TPSS gives intermetallic RuAl3(100) surface (#136) (thickness t = 9.7 Å) (remark: doubtful: it includes the strain energy of another functional's geometry) a surface energy of 2.20 J m-2.
r²SCAN predicts that intermetallic Ba2Al(010) surface (#12) (thickness t = 6.8 Å) has a density of states N(E) averaged over approximately EF ± 0.2 eV of 1.200 states/eV per atom.
PBEsol+D3(BJ) gives the (0001) surface of Bi2S3 (R-3c) (9.3 Å film) an electron affinity (EA) of 3.71 eV.
HSE gives Pt5B2 (C2/c) (remark: doubtful: it includes the strain energy of another functional's geometry) an E_form of -0.31 eV atom⁻¹.
SCAN+rVV10 predicts that ordered Cs0.2Rb0.8Br(010) surface (#71) (thickness t = 10.4 Å) has a theoretical VBM–CBM gap of 4.78 eV.
HSE gives SrAg2GeSi(100) surface (#107) (thickness t = 4.4 Å) (remark: doubtful: it includes the strain energy of another functional's geometry) a surface energy of 0.93 J m-2.
r2SCAN+D3(BJ)-ATM gives V_Ru^0 (site 1 of 2) in Ca2Ru2O7 (calcium ruthenium oxide) (#74) (relative to the pure elements, supercell of 44 atoms) (remark: doubtful: it includes the strain energy of another functional's geometry) a formation energy of 8.79 eV.
r²SCAN predicts that a 2D sheet of strontium dithionate (SrS2O6) (#146) (2 monolayers) has an electron affinity (EA) of 1.98 eV.
r2SCAN+rVV10 predicts that the (11-20) surface of CaYTeSe (R3m) (6.3 Å film) has a density of states N(E) averaged over approximately EF ± 0.2 eV of 0.487 states/eV per atom.
HSE gives Rb2GeClBr3 (#71) a length of lattice vector a of 5.260 Å, a cell length b of 5.491 Å, a lattice parameter c of 17.40 Å, a density of 3.429 g cm⁻³, an average nearest-neighbour interatomic distance of 2.933 Å and a minimum atomic pair distance r_min of 2.630 Å.
r²SCAN predicts that Ru3GeSi2(110) surface (#123) (thickness t = 6.2 Å) has a density of states N(E) averaged over approximately EF ± 0.2 eV of 0.577 states/eV per atom.
rVV10 predicts that K2Rh2SeS3 (Cm) (remark: doubtful: it includes the strain energy of another functional's geometry) has a ΔH_mix relative to KRhSe2 (P-3m1) and KRhS2 (P-3m1) of 8.557 meV per atom.
r²SCAN gives the (10-10) surface of Mg2In7 (P-31m) (10.3 Å film) a density of states N(E) averaged over approximately EF ± 0.2 eV of 0.438 states/eV per atom.
PBEsol+D3 predicts that H_i^0 in ordered Cd0.25Hg0.75Te (#160) (relative to the pure elements, supercell of 32 atoms) (remark: doubtful: it includes the strain energy of another functional's geometry) has a formation energy of 1.13 eV.
mBEEF gives intermetallic HfTiTaPd(110) surface (#99) (thickness t = 4.6 Å) an E_vac − EF of 3.95 eV.
MACE-MPA-0 (machine-learned potential) predicts that V_N^0 (site 2 of 4) in Ti3Nb2CN4 (#107) (relative to the pure elements, supercell of 50 atoms) has a formation energy of 2.56 eV.